Simulation summary

Zn2SO(110) (space group No. 123), slab thickness = 9.5 Å; GGA-PBE; calculated E_g (direct): 1.475 eV
CsRb4Ca2As3 (space group No. 139); GGA-PBE; mass density: 3.416 g/cm³; average nearest-neighbor distance: 3.429 angstrom; lattice constant a: 5.454 angstrom; cell parameter along the c axis: 25.48 angstrom; mean separation ⟨d⟩ between rubidium and its 11 closest neighbors: 3.772 angstrom; mean separation ⟨d⟩ between cesium and its 11 closest neighbors: 3.778 angstrom
SrHfZn2(110) (space group No. 123), slab thickness = 7.4 Å; GGA-PBE; surface energy per unit area: 0.78 J/m^2
HfWN2(11-20) (space group No. 187), slab thickness = 7.3 Å; GGA-PBE; electron work function: 4.24 eV